Calculated properties

| compound | case | functional | remark | smallest-magnitude principal value of the ¹¹B hyperfine tensor [MHz] | middle ¹¹B hyperfine tensor eigenvalue (ordered by magnitude) [MHz] | largest-magnitude principal value of A(¹¹B) [MHz] | core-polarization contribution to the ¹¹B isotropic hyperfine coupling constant [MHz] |
|---|---|---|---|---|---|---|---|
| cubic BN | Si–vacancy complex (Si_B–V_N), charge +1, spin 1/2, about Cs symmetry, nucleus: B with 3 N at 1.52 to 1.55 Å, with the most spin, mean of 2 alike | HSE06 | in a test radical the isotropic part was over 25% off the all-electron value | 97.6 | 99.7 | 161 | -25.5 |